DFT results

Compound & Symmetry & Functional & Remark & Result \\
\hline
K3Al3S4I4 & C2 & GGA-PBE & - & magnetic moment per atom 0.00 Bohr magnetons per atom \\
trigonal BiMg$_2$AlS$_5$ & #156 & r²SCAN & - & magnetic moment per atom 0.00 Bohr magnetons per atom \\
orthorhombic NaCuF$_4$ & #36 & r2SCAN+rVV10 & - & largest local moment 1.12 μ_B; spontaneous magnetization 0.00 T; magnetic energy difference ΔE = E$_{other}$ − E$_{FM}$ (lowest-energy other order) -228 meV per magnetic atom \\
rhombohedral V$_4$C$_3$ & #166 & r²SCAN & - & ρ 5.85 g cm⁻³; cohesion energy 6.51 eV atom⁻¹; Fermi-level density of states 0.422 per eV per atom \\
rhombohedral BiMg$_2$AlO$_6$ & #146 & r²SCAN & - & formation energy per atom -2.34 eV atom⁻¹ \\
orthorhombic copper aluminium disulphide & #65 & r²SCAN & - & formation energy per atom -0.91 eV atom⁻¹ \\
BaFe(SO4)2 & P-1 & PBEsol+U+V & - & d character of the VBM (PBEsol+U+V) 13 %; average Hubbard interaction ⟨U⟩ by the linear-response (LR) method 8.04 eV; mean linear-response V (metal–ligand) 1.35 eV \\
cubic VCu$_4$Al & #216 & r²SCAN & - & shear modulus μ 63 GPa; Young's modulus of elasticity 166 GPa \\
AgTe2I & P21/c & r2SCAN+rVV10 & - & volume per atom 33.5 Å³ per atom \\
Y2InGe2 & P4/mbm & r²SCAN & - & shear modulus μ 34 GPa; Young's modulus of elasticity 88 GPa \\
NaPrMn2O6 & Imm2 & r²SCAN & 4f levels left out & calculated band-gap energy 1.19 eV \\
MnHf3CN3 & Pm-3m & r²SCAN & the magnetic order is undecided & largest local moment 3.93 μ_B; spontaneous magnetization 0.56 T; absolute DOS spin polarization at E$_F$ 12 %; magnetic energy difference ΔE = E$_{other}$ − E$_{FM}$ (lowest-energy other order) 1 meV per magnetic atom \\
Co2RhCl6 & Pnnm & r2SCAN+rVV10 & - & largest altermagnetic band splitting 0.37 eV; average altermagnetic (AM) splitting of opposite-spin bands 0.060 eV; stabilization energy of the best altermagnetic state over the best non-altermagnetic state 16.7 meV per magnetic atom \\
trigonal FeRh$_8$ & #164 & r²SCAN & - & magnetic-moment-induced volume change ΔV/V 1.88 %; magnetic deformation proxy 0.37 % \\
orthorhombic zirconium(III) chloride & #63 & r2SCAN+D4 & - & magnetic moment per atom 0.00 Bohr magnetons per atom \\
alpha-plumbous oxide & #129 & r2SCAN+rVV10 & - & exfoliation energy per unit area 22.2 meV/Å²; monolayer ionization potential 4.97 eV; areal magnetization of an isolated monolayer 0 μB per nm²; calculated smallest direct bandgap minus fundamental bandgap of an isolated layer 0.00 eV; calculated ΔE$_g$ (free-standing 1L − bulk) 1.75 eV \\
tetragonal Sr$_2$Co$_2$O$_5$ & #121 & r2SCAN+U & - & formation energy per atom -2.05 eV atom⁻¹ \\
trigonal Ti$_3$NbSb$_4$ & #164 & r²SCAN & - & ρ 6.79 g cm⁻³; formation energy with respect to competing phases 71 meV/atom; cohesion energy 4.28 eV atom⁻¹; Fermi-level density of states 0.92 per eV per atom \\
CsSbCl6 & C2/c & GGA-PBE & - & magnetic moment per atom 0.00 Bohr magnetons per atom \\
tetragonal LaCr$_2$Ge$_2$ & #139 & GGA-PBE & - & largest local moment 2.62 μ_B; spontaneous magnetization 0.00 T; absolute DOS spin polarization at E$_F$ 0.0 %; magnetic energy difference ΔE = E$_{other}$ − E$_{FM}$ (lowest-energy other order) -217 meV per magnetic atom \\
orthorhombic K$_2$NiAs$_2$ & #63 & HSE & - & calculated direct band gap 1.40 eV \\
Cs2CoFeO6 & P21/m & r2SCAN+U & - & ρ 4.17 g cm⁻³; formation energy with respect to competing phases 235 meV/atom \\
Cs3GdI6 & R-3m & GGA-PBE & - & magnetic moment per atom 0.70 Bohr magnetons per atom \\
Cu2PtCl6 & C2/m & r2SCAN+rVV10 & - & calculated hydrostatic band-gap deformation potential (∂E$_g$/∂ ln V) 0.93 eV; hydrostatic pressure coefficient of E$_g$ -58.0 meV per GPa; calculated direct-gap volume deformation potential a$_V$ 1.34 eV; increase in the magnetic moments when the cell volume grows by 1% 0.13 % \\